Within r²SCAN, Bi substituting for Ti in SrTiF6 (space group Fm-3m) (1 in 4) is found to have a net magnetic moment of the simulation cell (spin only) of 1 μ_B and a maximum site-projected spin moment of 0.231 μ_B.
The (001) facet of tetragonal InAl8 (space group I4/mmm) (film 6.0 angstroms in thickness) was studied in r²SCAN+SOC, where its work function equals 4.53 eV.
Scandium replacing calcium in tetragonal CaIrFeGe2 (space group I-4m2) (site fraction 1/5) was studied in r²SCAN+rVV10, where its density of states within about 0.4 eV of the Fermi energy equals 0.589 states/eV per atom, its near-EF spin polarization equals -10.89 %, its net magnetic moment of the simulation cell (spin only) equals 14.43 μ_B and its maximum site-projected spin moment equals 2.867 μ_B.
The (010) facet of orthorhombic Au2ZnAl2 (space group Pmmn) (film 4.3 angstroms in thickness) was studied in r²SCAN+D3(BJ), where its surface formation energy equals 1.23 J m-2.
A (111)-oriented slab of Ti6Al2C (film thickness ~14 Å, plane indexed on the ordered lattice, Ga replacing the outermost Al atoms) was studied in GGA-PBEsol, where its work function equals 4.31 eV.
Within GGA-PBEsol, boron replacing nitrogen in cubic PdCu3N (space group Pm-3m) (site fraction 1/7) is found to have a substitution energy E_sub of 0.05 eV.
The (101) facet of tetragonal V8Cr (space group I4/mmm) (film 8.4 angstroms in thickness) was studied in LDA, where its work function equals 4.09 eV.
Within GGA-PBEsol, monoclinic RbCuTe3 (space group C2/c) is found to have a volume per atom of 31.6 Å^3/atom.